DFT results

formula & system & method & remark & minimum N-Ta distance between adsorbate N and surface Ta [Å] \\
\hline
Hf(NMe2)4 adsorbed on bare θ-TaN(0001), ending in Ta & coverage 1.12 per nm², intact & rev-vdW-DF2 & the surface is metastable, as it has a lower form; at best metastable, as a reacted form is lower in r2SCAN+rVV10 & 2.34 \\